{"formula": "coloradoite (HgTe)", "case": "(110) facet, d_slab = 9.2 Å", "xc": "DFT-PBEsol", "average distance from each atom to its closest neighbor [angstrom]": 2.764, "film thickness measured between the outermost atomic centers [angstrom]": 7.409, "separation of the closest pair of atoms [angstrom]": 2.756}